DFT results

compound & space group & case & functional & remark & result \\
\hline
orthorhombic intermetallic Ti₆Nb₃NiPd₂ & Cmmm & - & PET-OMat-S (machine-learned potential) & without LO-TO splitting & highest optical phonon frequency at Γ 252 cm⁻¹ \\
Cs2CuAuBr6 & I4/mmm & on the lattice of Cs2CuAuI6 & PBE0 & - & calculated band gap 2.5 eV \\
Gd3CuAg2O6 & C2/m & - & r²SCAN & - & calculated band gap 2.5 eV \\
trigonal AsCaMg₂P & P3m1 & 3/3 SL & HSE & - & calculated band gap 2.0 eV \\
MoRuNi2 & I-4m2 & - & r²SCAN & - & basal-plane resistivity due to electron-phonon scattering at 300 K 24.16 μΩ-cm; c-axis resistivity due to electron-phonon scattering at 300 K 21.35 μΩ-cm; electron-phonon interaction constant lambda 0.416; electron mean free path (EMFP) at 300 K 4.952 nm \\
W2Cr3Si & Amm2 & - & GGA-PBEsol & - & V/N 13 Å^3/atom \\
tetragonal lanthanum silver antimonide (LaAgSb₂) & P4/nmm & - & BEEF-vdW & - & density of states within about 0.2 eV of the Fermi energy 0.291 states/eV per atom \\
hexagonal zirconium sulfide (Zr₂S) & P6₃/mmc & - & GGA-PBEsol & - & basal-plane resistivity due to electron-phonon scattering at 300 K 57.64 μΩ-cm; c-axis resistivity due to electron-phonon scattering at 300 K 36.50 μΩ-cm; electron-phonon interaction constant lambda 0.286; electron mean free path (EMFP) at 300 K 5.468 nm \\
tetragonal strontium nickel gold nitride (Sr₂NiAuN) & P4/mmm & - & PET-OMat-S (machine-learned potential) & - & lowest zone-center optical phonon frequency (negative if imaginary) 26.73 cm⁻¹ \\
Ta3Mo3Al2C4 & P-3m1 & - & PET-OMat-S (machine-learned potential) & - & VRH shear modulus G 114.8 GPa; Young's modulus (Voigt–Reuss–Hill average) 290.8 GPa; single-crystal elastic constant C11 353.1 GPa; single-crystal elastic constant C12 114.2 GPa; single-crystal elastic constant C13 153.3 GPa; single-crystal elastic constant C33 317.3 GPa \\
monoclinic Ag₂Ga₂S₃Te & C2 & +1.5% (001) biaxial strain & GLLB-SC & - & calculated minimum direct band gap 1.724 eV \\
trigonal AlCNSi & P3m1 & +1.2% (0001) biaxial strain & GLLB-SC & - & calculated minimum direct band gap 6.088 eV \\